Computed values

Crystal, Case, Theory, Remark, "Adsorption energy with surface reaction, referenced to the gas-phase molecule (exothermic negative) [eV]"
H2O adsorbate on a clean amorphous InGaZnO4 substrate, "coverage 0.86 per nm², reacted: split into OH (on Ga and In) and H (on O), 1 O-H bond opened", rev-vdW-DF2//r2SCAN+rVV10, "not checked against measurements; one small patch, and a learned potential made the glass; other products may be lower", -1.12